When Rb2PdO2 (Cmc21) is calculated with DFT-PBEsol, the electron band mass is 1.98 m0.
When Rh2CoNi5Ag4 (P1) is calculated with HSE12s (remark: doubtful: the cells may be in different spin or electronic states, so their differences needn't come from the stated change), the highest spin moment of any atom is 2.138 Bohr magnetons.
When CuSn4 (P4/nbm) is calculated with PET-OMat-S (machine-learned potential), the elastic tensor component C44 is 11.41 GPa, the νH is 0.336, the longitudinal sound velocity vl (polycrystalline) is 3.043 km/s, the S-wave velocity of the polycrystalline material is 1.511 km/s and the Debye temperature from elastic constants is 173.9 K.
When a neutral Ru-site vacancy (site 3 of 3) in Sc4Ru3Pd (P4/mmm) (32-atom supercell) is calculated with r²SCAN-L, the near-Fermi-level density of states (DOS, window half-width ≈ 0.4 eV) is 0.527 states/eV per atom.